Simulation summary

wurtzite GaN [P63mc], As on N's site next to Fe on Ga's site, charge +1, spin 2, about C3v symmetry, nucleus: Fe with 3 N at 1.91 Å and 1 As at 2.30 Å, part of the defect and with the most spin; HSE (remark: transition-metal guests' couplings missed their lab check; may be spin-contaminated; the orbital term is left out, and may be large); isotropic ⁵⁷Fe hyperfine coupling a: -10.7 MHz; axial ⁵⁷Fe hyperfine coupling b (A∥ = a + 2b): -2.90 MHz
beta-Ga₂O₃, complex of Fe on the Ga site and Si on the Ga site, charge +1, spin 5/2, on the Ga site with 4 O at a mean 1.84 Å and the Ga site with 6 O at a mean 2.00 Å, about Cs symmetry, nucleus: Fe with 6 O at 1.95 to 2.12 Å, part of the defect and with the most spin; HSE (remark: transition-metal guests' couplings missed their lab check; the orbital term is left out, and may be large); isotropic ⁵⁷Fe hyperfine coupling a: -20.8 MHz; axial ⁵⁷Fe hyperfine coupling b (A∥ = a + 2b): -0.07 MHz